Simulation summary

Calculations on Cu3Sr (space group Cmcm) with r2SCAN yield a crystal density of 6.04 g/cm^3, a cohesive energy of the solid of 3.35 eV/atom and a N(E_F) of 0.363 per eV per atom.
Calculations on P4Ru3 (space group Pnma) with r2SCAN+rVV10 yield a crystal density of 6.99 g/cm^3, a signed distance to the hull of all other phases (positive above) of 107 meV atom⁻¹, a cohesive energy of the solid of 5.45 eV/atom and a N(E_F) of 0.30 per eV per atom.
Calculations on CsFeO5P (space group P-1) with r2SCAN+U yield a crystal density of 3.72 g/cm^3 and a signed distance to the hull of all other phases (positive above) of 62 meV atom⁻¹.
Calculations on Ge5Mn6SbZr (space group P-6m2) with r2SCAN yield a crystal density of 7.82 g/cm^3, a signed distance to the hull of all other phases (positive above) of 66 meV atom⁻¹, a cohesive energy of the solid of 3.85 eV/atom and a N(E_F) of 0.35 per eV per atom.
Calculations on PtAlNbO6 (space group Pbcn) with r2SCAN yield a crystal density of 7.36 g/cm^3, a signed distance to the hull of all other phases (positive above) of 16 meV atom⁻¹ and a cohesive energy of the solid of 5.89 eV/atom.
Calculations on CrGa3N3V5 (space group P31m) with r2SCAN yield a crystal density of 6.67 g/cm^3, a signed distance to the hull of all other phases (positive above) of 36 meV atom⁻¹, a cohesive energy of the solid of 4.94 eV/atom and a N(E_F) of 0.63 per eV per atom.
Calculations on AlBiGaLiMgPb (space group Pm) with r2SCAN yield a crystal density of 6.23 g/cm^3, a signed distance to the hull of all other phases (positive above) of 44 meV atom⁻¹, a cohesive energy of the solid of 2.70 eV/atom and a N(E_F) of 0.21 per eV per atom.
With r2SCAN, we obtain for CuFeGe4Sr4Zn2 (space group P3m1) a crystal density of 5.09 g/cm^3, a signed distance to the hull of all other phases (positive above) of 61 meV atom⁻¹, a cohesive energy of the solid of 3.34 eV/atom and a N(E_F) of 0.17 per eV per atom.
With r2SCAN+U, we obtain for FeMoO3 (space group P63/mmc) a crystal density of 5.76 g/cm^3 and a signed distance to the hull of all other phases (positive above) of 16 meV atom⁻¹.
Calculations on CrMg2Zr (space group P4/nmm) (non-spin-polarized) with r2SCAN yield a crystal density of 4.12 g/cm^3, a cohesive energy of the solid of 3.03 eV/atom and a N(E_F) of 0.523 per eV per atom.
Calculations on I7ScTe (space group P63/mmc) with r2SCAN+rVV10 yield a crystal density of 4.46 g/cm^3, a signed distance to the hull of all other phases (positive above) of 180 meV atom⁻¹, a cohesive energy of the solid of 2.41 eV/atom and a N(E_F) of 0.26 per eV per atom.
Calculations on Co5Cu4Se8 (space group P4/mmm) with r2SCAN yield a crystal density of 6.47 g/cm^3, a signed distance to the hull of all other phases (positive above) of 99 meV atom⁻¹, a cohesive energy of the solid of 3.69 eV/atom and a N(E_F) of 0.62 per eV per atom.
Calculations on Au2Ca2O3 (space group Cmcm) with r2SCAN yield a crystal density of 7.63 g/cm^3, a signed distance to the hull of all other phases (positive above) of 110 meV atom⁻¹ and a cohesive energy of the solid of 4.63 eV/atom.
Experiment gives CCaO3 (R-3c) a density of 2.7 g/cm³ (298 K) and a cohesive energy of 2850 kJ/mol (standard enthalpy of atomization). With r2SCAN, we obtain for CCaO3 (space group R3m) a crystal density of 2.93 g/cm^3, a signed distance to the hull of all other phases (positive above) of 55 meV atom⁻¹ and a cohesive energy of the solid of 6.02 eV/atom.
Calculations on C2GeMn4Pr2Si (space group Amm2) with r2SCAN yield a crystal density of 6.55 g/cm^3 and a N(E_F) of 0.419 per eV per atom.
With r2SCAN+rVV10, we obtain for Rb2PdCr2Se4 (space group Fmmm) a crystal density of 4.81 g/cm^3, a signed distance to the hull of all other phases (positive above) of 76 meV atom⁻¹ and a cohesive energy of the solid of 3.62 eV/atom.
Calculations on PtSc2S4 (space group P4/ncc) with r2SCAN+rVV10 yield a crystal density of 4.94 g/cm^3 and a cohesive energy of the solid of 5.47 eV/atom.
Calculations on Co2GeSn2 (space group P-3m1) with r2SCAN yield a crystal density of 8.13 g/cm^3, a signed distance to the hull of all other phases (positive above) of 71 meV atom⁻¹, a cohesive energy of the solid of 3.94 eV/atom and a N(E_F) of 0.34 per eV per atom.
Calculations on Gd2Ru2O7 (space group Fd-3m) with r2SCAN yield a crystal density of 7.79 g/cm^3, a signed distance to the hull of all other phases (positive above) of -14 meV atom⁻¹ and a cohesive energy of the solid of 6.08 eV/atom.
With r2SCAN+U, we obtain for MnO6SSr (space group P-1) a crystal density of 3.97 g/cm^3 and a signed distance to the hull of all other phases (positive above) of 69 meV atom⁻¹.
With r2SCAN+rVV10, we obtain for Cu3P2Ti (space group R-3m) a crystal density of 6.27 g/cm^3, a signed distance to the hull of all other phases (positive above) of 93 meV atom⁻¹, a cohesive energy of the solid of 4.48 eV/atom and a N(E_F) of 0.23 per eV per atom.
As measured, Ge2Sb2Te5 (P-3m1) has a density of 6.441 g/cm³ (trigonal, X-ray density). Calculations on hexagonal Ge2Sb2Te5 (space group P-3m1) with r2SCAN+D4 yield a crystal density of 6.02 g/cm^3, a signed distance to the hull of all other phases (positive above) of 19 meV atom⁻¹ and a N(E_F) of 0.01 per eV per atom.
Calculations on Nb4B (space group Pmc21) with r2SCAN yield a crystal density of 8.27 g/cm^3, a signed distance to the hull of all other phases (positive above) of 25 meV atom⁻¹, a cohesive energy of the solid of 6.72 eV/atom and a N(E_F) of 0.84 per eV per atom.
With r2SCAN+rVV10, we obtain for TiO(NO3)2 (space group I-4) a crystal density of 2.01 g/cm^3, a signed distance to the hull of all other phases (positive above) of 58 meV atom⁻¹ and a cohesive energy of the solid of 4.58 eV/atom.
With r2SCAN+rVV10, we obtain for O6SSi2 (space group C2/m) a crystal density of 2.55 g/cm^3 and a cohesive energy of the solid of 5.65 eV/atom.
Calculations on NbCrCo2 (space group P3m1) with r2SCAN yield a crystal density of 8.34 g/cm^3, a signed distance to the hull of all other phases (positive above) of 97 meV atom⁻¹, a cohesive energy of the solid of 4.81 eV/atom and a N(E_F) of 0.67 per eV per atom.
With r2SCAN+rVV10, we obtain for Bi5Ta3 (space group P-3m1) a crystal density of 11.45 g/cm^3, a signed distance to the hull of all other phases (positive above) of 40 meV atom⁻¹, a cohesive energy of the solid of 4.68 eV/atom and a N(E_F) of 0.55 per eV per atom.
With r2SCAN+rVV10, we obtain for In3S4Sb (space group P21/m) a crystal density of 4.66 g/cm^3, a signed distance to the hull of all other phases (positive above) of 47 meV atom⁻¹ and a cohesive energy of the solid of 3.50 eV/atom.
Calculations on Hg2S3Zn (space group Cc) with r2SCAN+rVV10 yield a crystal density of 6.70 g/cm^3, a signed distance to the hull of all other phases (positive above) of 35 meV atom⁻¹ and a cohesive energy of the solid of 2.52 eV/atom.
Calculations on NaReSiO6 (space group P2/c) with r2SCAN+rVV10 yield a crystal density of 4.72 g/cm^3, a signed distance to the hull of all other phases (positive above) of 39 meV atom⁻¹ and a cohesive energy of the solid of 5.76 eV/atom.
Calculations on SrCuZnF7 (space group P21/c) with r2SCAN yield a crystal density of 4.62 g/cm^3 and a cohesive energy of the solid of 4.07 eV/atom.
With r2SCAN, we obtain for NiC (space group P4/mbm) a crystal density of 6.36 g/cm^3, a cohesive energy of the solid of 5.59 eV/atom and a N(E_F) of 0.287 per eV per atom.